First-principles data

RPBE//r2SCAN+rVV10 run on TaC (100) surface, no adsorbates, etch step SF6(g) → 2 F (each on 1 Ta) + SF4 (on 1 Ta), where the SF4 is held only through its F, with no bond from its S to the surface (SF6 breaking its S-F bond), 1.29 nm² slab cell (remark: not checked against measurements) finished: ΔE_rxn (separated reactants → product) = -4.83 eV
r2SCAN+rVV10 run on vacancy-compensated Y-doped Pca2₁ HfO2, Y on 6.25% of cation sites and vacancies on 1.56% of O sites, in-plane cell vectors of the polar phase's (111) plane scaled by -3% biaxial strain, own orientation of lowest energy, one special quasi-random Hf30Y2O63 cell finished: Bader charge of Y (average) = 2.25 e, Bader charge of Hf (average) = 2.72 e, Bader charge of O (average) = -1.36 e
r2SCAN+rVV10//rev-vdW-DF2 run on reaction Rh(hfac)(CO)2* → Rh(CO)2* + hfac* on Rh(211) precovered with 4.5 Si per nm², 1.78 nm² cell, hfac: hexafluoroacetylacetonate (remark: the same calculation in rev-vdW-DF2 missed its lab check on clean surfaces' barriers; DFT didn't follow the whole path; the slab's lower magnetic state isn't used; it binds differently on the clean surface; the clean surface's value is doubtful) finished: ΔEa,app (covered − clean), with gas-phase reference states = 0.32 eV
r2SCAN+rVV10 with PBEsol's Born charges and ε∞ run on perovskite BaTiO3/BaSnO3 (111) superlattice, 1 and 1 cation planes in turn, stress-free, space group Fm-3m, pseudocubic axes a ≤ b ≤ c, single domain at 0 K and fixed strain (remark: this method missed its lab check) finished: orientationally averaged static dielectric constant = 29.0, total (electronic + ionic) out-of-plane dielectric constant = 29.0, static dielectric tensor component εaa = 29.0, static dielectric tensor component εbb = 29.0, static permittivity εc = 29.0
r²SCAN run on single interstitial Be atom in a-Ru50Zr50, seeded in the largest open-volume sites and relaxed, site-averaged (remark: not checked against measurements; a learned potential made the glass; some hops end in hardly any well) finished: solution energy at the saddle point of the lowest-barrier hop, relative to bulk Be = 0.56 eV
r2SCAN+rVV10 on r2SCAN geometries run on an extra Mo atom in amorphous GeSe, charge +1, Fermi level at mid-gap, mean over cells' lowest sites (remark: not checked against measurements; a learned potential made the glass) finished: solution energy referenced to bulk Mo = 0.39 eV, formation energy with μ_Mo set to the energy of an isolated Mo atom = -5.60 eV
r2SCAN+rVV10 run on non-crystalline SiO2 with 1 mol of OH per 6 mol of Si (simulation cell Si36O75H6), reaction Si-OH + HBr → Si-Br + H2O of one molecule with one Si-OH bond, at one 1.62 Å bond picked for a low product, with the attacked Si bonded to 4 O, and the leaving O to 1 H and 1 Si at an angle of 118° to the bond, before the molecule comes (remark: the glass is a bond-switching model) finished: q_Bader(attacked Si) = 3.25 e, QTAIM charge of the leaving O atom = -1.46 e
ωB97X-D3(BJ) run on gas-phase reaction CoCp(CO) + Si(OOH)(OSiH3)3 → CoH(OOSi(OSiH3)3)Cp(CO), second reactant: a molecular model of a hydroperoxide; surface modeled: silica finished: activation entropy ΔS‡ at 298 K and 1 bar (triplet pathway, relative to isolated reactants) = -209.1 J/(mol K), ZPE term in the triplet-channel enthalpy barrier referenced to infinitely separated reactants = -11.3 kJ mol⁻¹
ωB97X-D3(BJ) run on transition state of the gas-phase silylation Ta((CH3)3CN)(N(CH3)2)3 + SiHCl3 → Ta((CH3)3CN)(N(CH3)2)2(SiCl3) + HN(CH3)2, 2-step reaction in the singlet state, step 1 finished: magnitude of the imaginary wavenumber = 1314 1/cm, Hirshfeld charge of the first reactant fragment = 0.35 e
rev-vdW-DF2//r2SCAN+rVV10 run on hydroxylated rutile SnO2(110), with 4.7 terminal OH and 4.7 bridging OH per nm², reaction O-Sn(NMe2)3* + O → O-Sn(NMe2)2(NMeCH2)* + OH (hydrogen abstraction by a radical; following O-H* + Sn(NMe2)4 → O-Sn(NMe2)3* + HNMe2; the grafted Sn is bonded to one O and one OH of the surface), 1.29 nm² cell (remark: not checked against measurements; sensitive to the slab's thickness; the starting surface has a lower form) finished: reaction energy from separated reactants to separated products = -2.74 eV
rev-vdW-DF2 run on bare tetragonal SrTiO3(001), SrO-ended, ordered monolayer of the sulfonic acid C12H26O3S (R-SO3H → RSO3* + H*, R = dodecyl, H* on a surface anion), 2.2 molecules per nm², 2 per cell finished: tail gauche bond count = 0 per cell, average number of bonds to the surface = 4 per molecule, average length of the bonds between the molecule's oxygen and surface strontium = 2.77 angstrom
HSE06 on r2SCAN+rVV10 geometries run on vacancy-compensated Pr-doped Pca2₁ HfO2, Pr on 6.25% of cation sites and vacancies on 1.56% of O sites, zero stress, single Hf30Pr2O63 SQS cell, homogeneous polarization switching with polar and spacer layers interchanged (remark: another path to the same state is lower; 4f levels left out) finished: calculated bandgap energy (at the transition state) = 5.10 eV
HSE06 at r2SCAN's lattice run on wurtzite AlN [P63mc], B on Al's site next to Li on Al's site, charge -1, C1 symmetry (remark: further local modes may be missing) finished: ⟨d(B–N)⟩ over 2 N neighbors of the defect B = 1.626 angstrom, ⟨d(Li–N)⟩ over 3 N neighbors of the defect Li = 1.953 angstrom
LAK on r2SCAN geometries run on amorphous In-Zn oxide (In:Zn = 1:5), O atom (bonded to 4 Zn at 1.94 to 2.00 Å) (the 2nd highest in coupling of 3 such), defect-free, quenched sample 3 (remark: such values missed their lab check; a learned potential made the glass; the sign means little, as η is near 1) finished: nuclear quadrupole coupling constant C_Q of ¹⁷O = 1.51 MHz
r²SCAN run on amorphous In-Ga-Zn-O (In:Ga:Zn = 1:3:2), Zn atom (with a share of the trapped electrons; neighbours O at 1.93, 1.98 and 2.05 Å; nearest metal In at 2.56 Å; 2.19 Å from the defect) at an O vacancy holding one H (charge -1; as H on metal; the missing O was bonded to 2 In, 1 Ga and 1 Zn; nearest metals Ga at 2.1 Å, In at 2.2 Å, Zn at 2.2 Å, In at 2.4 Å and Zn at 3.2 Å) (remark: not checked against measurements; a learned potential made the glass; it may ionize in a larger cell; metals trap two of the electrons, and in HSE06 such forms are almost never as stable as charge +1; without the cell's charged background, about 0.2 eV higher per unit of positive charge; with the core hole its sign may differ) finished: Zn 1s binding energy shift in the initial-state approximation, relative to the Zn mean in the pristine film = 0.15 eV, initial-state Zn 1s core-level binding energy shift relative to the same atom in the defect-free structure = 0.01 eV
HSE run on Na_i near the a-HfO2/a-In3GaZn2O8 interface, 0.5 Å into the amorphous In3GaZn2O8 from interface 2, bonded to 5 O + 1 Zn at charge +1, Fermi level at the VBM of amorphous In3GaZn2O8, against bcc Na (remark: one site in one model; includes a wider rearrangement of the stack; a hybrid's energy for a metal is a doubtful reference; not checked against measurements) finished: defect formation energy in charge state +1 = -3.09 eV
RPBE-D3(0) on r2SCAN+rVV10 geometries run on atomic N (one atom) on free-standing graphene with a single-ring hexavacancy lined by 6 O atoms in place of its rim carbons (remark: r2SCAN+rVV10 missed the one such barrier measured; bonds of the sheet break open; partly strain, at r2SCAN+rVV10's lattice constant) finished: energy at the permeation saddle point (free-atom limit taken as zero) = -1.59 eV, energy relative to ½ N2 at the transition state for passing through = 3.44 eV, penetration TS energy referenced to an adatom on the defect-free sheet = -0.94 eV
HSE06 on r2SCAN geometries run on AlSb (space group F-43m) doped with Ge to 1.1×10²¹ cm⁻³ (6.25% substitution of Al), regular array of uncharged dopant atoms, r2SCAN+rVV10-optimized cell of the undoped host, spin-orbit effects omitted (remark: not checked against measurements; its carriers are neither clearly free nor bound) finished: host-core-aligned shift of the valence band maximum (VBM) with doping = -0.033 eV, unfolded spectral weight of the valence band maximum = 99 %, Ge-projected weight of the valence-band edge = 1.2 %
r²SCAN run on sulfur substituted on an Si site at the coincidence interface of tetragonal MoSi2(110) with titanium(0001), A = 0.71 nm² per solute, coincidence lattice of 4:9 surface meshes, azimuthal rotation 0.1°, Ti strained by 2.8% and 2.5% (remark: not checked against measurements; an idealized interface, with no sites tried inside the Ti; a lower structure may exist; a lower, rearranged form isn't counted; the conductor would break within itself first) finished: E_seg^FS, substitutional solute from bulk MoSi2 to the MoSi2 fracture surface (negative = bound) = -2.47 eV
DD-PBE0 on HSE06 geometries run on ferroelectric orthorhombic hafnium dioxide, C-vacancy pair (C_{O}–V_{O}), +3 charge state, spin-1/2, at O sites with 3 and 4 Hf neighbors at average distances of 2.10 and 2.18 Å respectively, near-C1 symmetry (remark: the electron may be partly the host's own) finished: summed spin population Σρ(C) = 0.65 electrons, summed spin population Σρ(Hf) = 0.12 electrons, summed spin population Σρ(O) = 0.23 electrons
DD-RSH-CAM run on cubic BAs [F-43m], interstitial Pt finished: dNN(Pt–B) at q = +1 = 2.01 angstrom, dNN(Pt–B) at q = 0 = 2.05 angstrom
HSE run on interstitial O near the interface of amorphous HfO2 on amorphous In2O3, 0.0 Å into the amorphous HfO2 from interface 1, bonded to 1 Hf + 2 O at charge +2, bonded to 2 Hf + 1 In at charge -2 (remark: one site in one model; this method missed its lab check; includes rebonding) finished: optical (vertical) transition level ε_opt(+1→0) with respect to the valence band maximum of amorphous In2O3 = 2.79 eV, structural relaxation energy after vertical charging, q = +1 to q = 0 = 1.78 eV, mass-weighted displacement ΔQ between charge states +1 and 0 = 14.1 amu^½ Å
PBEsol on r2SCAN geometries run on V on Ti's site in amorphous TiB2, mean over sites (remark: not checked against measurements; a learned potential made the glass) finished: energy of substitution with V and Ti chemical potentials taken from the bulk elements = 0.53 eV
binary-encounter-Bethe (BEB) theory on G0W0 levels//ωB97X-D3(BJ) run on gaseous S(NMe2)2, name: bis(dimethylamido)sulfur (remark: not checked against measurements) finished: incident electron energy at maximum ionization cross section = 72 eV
DD-r2SCAN run on hafnium zirconate [Pc], Ti at the Hf position (Ti_{Hf}), N↑ − N↓ equivalent to 1 μB at q = -1 and 2 μB at q = -2 (remark: the host also self-traps holes; such values missed their lab check) finished: vertical luminescence energy for valence-band hole capture, initial defect charge -2 = 4.39 eV, vertical optical transition energy for hole ionization at q = -1 = 6.28 eV
HSE run on amorphous Al2O3 on amorphous InGaZnO4, added Cl atom (bonded to 1 Ga at 2.48 Å, 1 In at 2.60 Å and 1 Zn at 2.62 Å; 1.8 Å into the amorphous InGaZnO4 from the interface) at an O vacancy with added 2 Cl (charge 0; 0.9 Å into the amorphous InGaZnO4 from the interface) in a stack (remark: one small model of the interface; includes a wider rearrangement of the stack) finished: chlorine partial atomic charge (IAO scheme, ground state) = -0.21 e
HSE run on cubic lanthanum(III) oxide [Ia-3], Ta interstitial (Ta_{i}) finished: dNN(Ta–O) at q = +5 = 1.99 angstrom, dNN(Ta–O) at q = +4 = 1.99 angstrom, dNN(Ta–O) at q = +3 = 2.13 angstrom, dNN(Ta–O) at q = +2 = 2.24 angstrom, dNN(Ta–O) at q = +1 = 2.26 angstrom, dNN(Ta–O) at q = 0 = 2.32 angstrom
r²SCAN run on niobium(IV) carbide [Fm-3m], stretched along [110], otherwise unconstrained finished: lowest vibrational frequency of a small supercell strained 7.5% in tension (rigid translations removed, imaginary shown as negative) = 1.28 THz
LAK on r2SCAN geometries run on amorphous InZnO_x (In/Zn = 1/3), O atom (bonded to 1 In and 3 Zn; to 1 In and 2 Zn without the defect; 3.43 Å from the defect) at an O vacancy holding one H (charge -1; as H on metal; the missing O was bonded to 1 In and 3 Zn; nearest metals Zn at 1.9 Å, Zn at 2.0 Å, Zn at 2.1 Å, In at 2.2 Å and Zn at 3.1 Å) (remark: such values missed their lab check; a learned potential made the glass; it may ionize in a larger cell; metals trap two of the electrons, and in HSE06 such forms are almost never as stable as charge +1) finished: nuclear quadrupole coupling constant C_Q of ¹⁷O = 2.39 MHz
rev-vdW-DF2//r2SCAN+rVV10 run on diamond(001)-2×1, otherwise covered with H, reaction Br* + H* → HBr(g) (recombinative desorption) at the two atoms of one dimer (C-Br and C-H), in-plane supercell area 1.01 nm² (remark: r2SCAN+rVV10 missed its lab check on barriers; a higher saddle may lie on the way; a lower path may exist; the products lie above the transition state; the saddle covers only part of the step; the saddle may be that of another motion; the surface rearranged as it relaxed) finished: E_act = 2.70 eV, Ea,overall incl. desorption (largest energy increase from any state to a later one) = 3.06 eV
r²SCAN run on titanium monosilicide [Pnma], vacancy-mediated Sn diffusion, substituting for Si, with an Si vacancy partner, cell setting b < c < a, rich conditions bounded by the elemental phases or by spontaneous vacancy formation, other compounds neglected (remark: this method missed its lab check; diffusion in real samples may be far faster) finished: Ti-rich activation energy for diffusion via equilibrium vacancies = 4.25 eV, Si-rich activation energy for diffusion via equilibrium vacancies = 5.86 eV
LAK on r2SCAN geometries run on amorphous InZnO_x (In/Zn = 2/1), O atom (bonded to 1 In and 3 Zn at 1.93 to 2.15 Å), quenched structure 3, no defects (remark: such values missed their lab check; a learned potential made the glass) finished: nuclear quadrupole coupling constant C_Q of ¹⁷O = -1.44 MHz